Computed values

At the transition-state theory on HSE06-D3(BJ)//r2SCAN+rVV10 level, the reaction PH3(g) → PH2* + H* (dissociative adsorption) at the two atoms of one dimer (bare Si and bare Si) on Cl-terminated Si(001)-(2×1) except at the reaction site (cell cross-section 2.36 nm² parallel to the surface) (remark: r2SCAN+rVV10 missed its lab check on barriers) shows a log10 of the rate constant in s⁻¹ from the adsorbed state at 400 °C of 7.5, a log10 of the rate constant in s⁻¹ from the adsorbed state at 600 °C of 8.7, a log10 of the rate constant in s⁻¹ from the adsorbed state at 800 °C of 9.4 and a log10 of the rate constant in s⁻¹ from the adsorbed state at 1000 °C of 9.9. At the HSE06 on r2SCAN+rVV10 geometries level, a free-standing (001) film of 6 cation layers cut from tetragonal (P42/nmc) Hf0.5Zr0.5O2 (indexed on a 3.6 × 3.6 × 5.2 Å cell, Hf and Zr in alternate planes, at -1.5% biaxial strain, bare) (remark: not checked against measurements) shows a surface energy σ (mean of both faces, relative to the equally strained crystal) of 1.3 J m-2, a formation energy from unstrained monoclinic (P21/c) bulk of 477.6 meV per cation, an E_rel of the parent bulk at equal strain (ref. unstrained bulk m-phase, P21/c) of 149.8 meV per cation and an absolute difference in E_vac between the top and bottom surfaces of 0.00 eV.